r²SCAN+rVV10 shifted to the HSE06 gap run on KHgPdCl6 (C2) finished: refractive index at long wavelengths = 1.96, electronic permittivity = 3.83, refractive index at 589 nm = 2.21, birefringence at long wavelengths = 0.096, birefringence at 589 nm = 0.184, onset of direct absorption at 1 per μm = 2.12 eV
r²SCAN+U shifted to the HSE06 gap run on Rb4CoSi2O7 (P-1) finished: refractive index at long wavelengths = 1.59, electronic permittivity = 2.54, refractive index at 589 nm = 1.61, birefringence at long wavelengths = 0.043, birefringence at 589 nm = 0.048, Abbe number = 47
r²SCAN shifted to the HSE06 gap run on Lu2Ge2O7 (C2/m) finished: refractive index at long wavelengths = 1.78, electronic permittivity = 3.18, refractive index at 589 nm = 1.80, birefringence at long wavelengths = 0.030, birefringence at 589 nm = 0.032, Abbe number = 55
r²SCAN+rVV10 shifted to the HSE06 gap run on Rb2WS4 (Pnma) finished: refractive index at long wavelengths = 2.20, electronic permittivity = 4.84, refractive index at 589 nm = 2.39, birefringence at long wavelengths = 0.024, birefringence at 589 nm = 0.047, Abbe number = 6.9
r²SCAN+U+rVV10 shifted to the HSE06 gap run on SnVI4 (C2/m) finished: refractive index at long wavelengths = 2.42, electronic permittivity = 5.86, refractive index at 589 nm = 2.62, birefringence at long wavelengths = 0.164, birefringence at 589 nm = 0.215, onset of direct absorption at 1 per μm = 2.70 eV
r²SCAN shifted to the HSE06 gap run on K3CmSi2O7 (P6_3/mmc) finished: refractive index at long wavelengths = 1.61, electronic permittivity = 2.60, refractive index at 589 nm = 1.63, birefringence at long wavelengths = 0.005, birefringence at 589 nm = 0.006, Abbe number = 59
r²SCAN+rVV10 shifted to the HSE06 gap run on CsAcMnS4 (P21/m) finished: refractive index at long wavelengths = 2.42, electronic permittivity = 5.84, refractive index at 589 nm = 2.80, birefringence at long wavelengths = 0.280, birefringence at 589 nm = 0.554, onset of direct absorption at 1 per μm = 1.34 eV
r²SCAN shifted to the HSE06 gap run on Cs4Mo5O15(P2O7) (C222_1) finished: refractive index at long wavelengths = 1.81, electronic permittivity = 3.27, refractive index at 589 nm = 1.85, birefringence at long wavelengths = 0.062, birefringence at 589 nm = 0.063, Abbe number = 28
r²SCAN+U shifted to the HSE06 gap run on Ca3Mn2WO9 (P2_1/c) finished: refractive index at long wavelengths = 2.45, electronic permittivity = 5.98, refractive index at 589 nm = 2.73, birefringence at long wavelengths = 0.067, birefringence at 589 nm = 0.798, onset of direct absorption at 1 per μm = 1.75 eV
r²SCAN+rVV10 shifted to the HSE06 gap run on SbOF (P21/c) finished: refractive index at long wavelengths = 2.05, electronic permittivity = 4.19, refractive index at 589 nm = 2.12, birefringence at long wavelengths = 0.171, birefringence at 589 nm = 0.195, Abbe number = 21
r²SCAN+rVV10 shifted to the HSE06 gap run on C16H12N2S2 (P2_1/m) finished: refractive index at long wavelengths = 2.07, electronic permittivity = 4.29, refractive index at 589 nm = 2.27, birefringence at long wavelengths = 0.622, birefringence at 589 nm = 0.884, onset of direct absorption at 1 per μm = 2.46 eV
r²SCAN+U shifted to the HSE06 gap run on LaMn3Rh4O12 (Im-3) finished: refractive index at long wavelengths = 2.66, electronic permittivity = 7.09, refractive index at 589 nm = 2.88, onset of direct absorption at 1 per μm = 2.49 eV, calculated onset above band gap = 0.14 eV, onset of direct absorption at 10 per μm = 3.18 eV